{"formula": "orthorhombic Mn3FeZn2Al2", "sg": "Fmmm", "xc": "r²SCAN", "formation energy [eV/atom]": -0.18}
{"formula": "CoCuAl", "sg": "P21/m", "xc": "vdW-DF-cx", "remark": "doubtful: it includes the strain energy of another functional's geometry", "formation energy [eV/atom]": -0.12}
{"formula": "monoclinic Ta4V4Ga3Ge", "sg": "P2/m", "xc": "r²SCAN", "formation energy [eV/atom]": -0.29}
{"formula": "Sc4GeS3", "sg": "I4/mmm", "xc": "GGA-PBEsol", "formation energy [eV/atom]": -1.76}
{"formula": "orthorhombic RbKPtTe2", "sg": "Imm2", "xc": "TM", "remark": "doubtful: it includes the strain energy of another functional's geometry", "formation energy [eV/atom]": -0.80}
{"formula": "trigonal Sr5CaZn4Ga2", "sg": "P3m1", "xc": "MACE-MPA-0 (machine-learned potential)", "formation energy [eV/atom]": -0.26}
{"formula": "tetragonal Ni2Pd4AgBi", "sg": "P4/mmm", "xc": "HSE", "formation energy [eV/atom]": -0.27}
{"formula": "orthorhombic ordered AgCl0.5Br0.5", "sg": "Fmm2", "xc": "r²SCAN", "formation energy [eV/atom]": -0.52}